DFT results

formula  symmetry  functional  result
CuNb$_{3}$B$_{4}$  #47  r²SCAN  net magnetic moment μ 0.00 Bohr magnetons per atom
BSeBr  #62  r2SCAN+D4  volumetric mass density 3.68 g cm⁻³; decomposition energy (negative if stable) 52 meV/atom
Zr2CS  R-3m  r²SCAN  E$_{form}$ -1.49 eV/atom
Zr3SnH  Pm-3m  GGA-PBE  net magnetic moment μ 0.00 Bohr magnetons per atom
BaMgGeBi  #139  r2SCAN+rVV10  volumetric mass density 5.89 g cm⁻³; cohesive energy 3.18 eV/atom; density of states at the Fermi level 0.638 per eV per atom
WMoSe4  P-6m2  r²SCAN  electron effective mass 0.83 m₀
ZnCa$_{2}$P$_{2}$  #72  r²SCAN  volumetric mass density 3.14 g cm⁻³; cohesive energy 3.60 eV/atom
Tl$_{2}$SeO$_{3}$  #12  HSE  calculated direct gap E$_{g}$^dir 3.51 eV
O2-lithium cobalt dioxide  -  r2SCAN+U, with faces that PET-OMat relaxed and DFT didn't  formation energy ΔE$_{f}$ of a 5 nm nanocrystal, based on slabs optimized with a machine-learning force field alone -1.606 eV/atom
ZnZrB$_{2}$O$_{6}$  #148  r²SCAN  electron effective mass 4.98 m₀
ZnCuSrH  #129  r²SCAN  volumetric mass density 4.82 g cm⁻³; cohesive energy 2.62 eV/atom; density of states at the Fermi level 0.33 per eV per atom
MgNaSb  #62  HSE  calculated direct gap E$_{g}$^dir 1.93 eV
BeYSi  #194  PBEsol with the coupling to phonons  γ 3.96 mJ/(mol K²)
W$_{2}$O$_{3}$Br$_{4}$  #12  HSE  calculated band gap E$_{g}$ 0.00 eV
Sn9P8S  I4/mmm  GGA-PBEsol  mean atomic volume 21.1 Å^3/atom
WSc$_{2}$Ba$_{3}$O$_{9}$  #164  r2SCAN+rVV10  volumetric mass density 6.63 g cm⁻³; decomposition energy (negative if stable) -48 meV/atom; cohesive energy 6.67 eV/atom